DFT results

DFT (r2SCAN) predicts that a titanium dopant on an aluminum site next to a hydrogen interstitial defect in 2H-aluminium nitride (N↑ − N↓ equivalent to 0 μB at q = +2 and 1 μB at q = +1, higher-lying local minimum at q = +2) (remark: one charge is never the lowest (negative U); the pair isn't bound at some charges; this method missed its lab check) has a (+1/+2) thermodynamic transition level above the valence band edge of 2.22 eV and a (+1/+2) thermodynamic transition level below the conduction band edge of 2.68 eV.